Computed values

With PBE+U, we obtain for orthorhombic Os₄Cr₂La₄O₁₉ (I222) a volume of 12.9 Å³/atom.